## Y6MgSe8 (Fm-3m)
r²SCAN+rVV10 results
L*: 37
a*: 25
CIELAB b* (+ yellow, − blue): 2
CIELAB chroma C*: 25